Calculated properties

Crystal	Space group	Functional	Volume [Å³/atom]
ScBe	Pm-3m, no. 221	r²SCAN	16.0
Lu2Cu3Al	P63/mmc	r²SCAN	16.6